Computed values

According to r2SCAN meta-GGA, monoclinic Cs₂BaMg₂S₄ in C2/m, monoclinic has a static k value of 8.